First-principles data

[mTASK] ClCsF2 [Pnnm, #58] (remark: doubtful): harmonic average of the effective mass of holes over crystal directions = 5.490 m_0
[PBEsol] MgCd2HgSSe3 [Pm]: harmonic average of the effective mass of holes over crystal directions = 0.185 m_0, Hill-averaged shear modulus G_H = 15.32 GPa, Hill Young's modulus E_H = 41.89 GPa, highest zone-center phonon frequency of the computed cell = 312.7 cm⁻¹, ΔH_mix relative to Cd3HgSSe3 (Amm2) and Mg3HgSSe3 (Amm2) = 0.363 meV/atom, Poisson's ratio (Voigt–Reuss–Hill average) = 0.367
[r2SCAN+rVV10] HfRhBi [F-43m]: harmonic average of the effective mass of holes over crystal directions = 0.240 m_0
[PBEsol] ordered Mg0.4Cd0.6Se0.2Te0.8 [R3m, #160]: harmonic average of the effective mass of holes over crystal directions = 0.246 m_0, Hill-averaged shear modulus G_H = 13.22 GPa, Hill Young's modulus E_H = 35.77 GPa, stiffness matrix element C11 = 62.15 GPa, stiffness matrix element C12 = 31.68 GPa
[r2SCAN+D3(BJ)-ATM] K4PdPtS4 [Cm, #8] (remark: doubtful): harmonic average of the effective mass of holes over crystal directions = 1.428 m_0
[PBEsol] BiNaO6Sn2 [Imm2, #44]: harmonic average of the effective mass of holes over crystal directions = 2.139 m_0
[r2SCAN+D3(BJ)] AsBrTe [P63mc, #186]: harmonic average of the effective mass of holes over crystal directions = 0.667 m_0
[PBEsol] Hg2Be4S3Se3 [P3m1]: harmonic average of the effective mass of holes over crystal directions = 0.614 m_0, Hill-averaged shear modulus G_H = 35.11 GPa, Hill Young's modulus E_H = 90.50 GPa, stiffness matrix element C11 = 107.3 GPa, stiffness matrix element C12 = 44.83 GPa
[r2SCAN+rVV10] Na2O6SiTe [R3, #146] (remark: doubtful): harmonic average of the effective mass of holes over crystal directions = 5.494 m_0
[r2SCAN+D3(BJ)] ClI5Ir3P3 [P31m, #157] (remark: doubtful: the gap is so narrow that the bands may be inverted): harmonic average of the effective mass of holes over crystal directions = 0.493 m_0
[r2SCAN] GaI4K2Na [P2/m, #10] (remark: doubtful): harmonic average of the effective mass of holes over crystal directions = 1.899 m_0
[SCAN+rVV10] AgCu3S4Tl4 [I-42m, #121]: harmonic average of the effective mass of holes over crystal directions = 0.599 m_0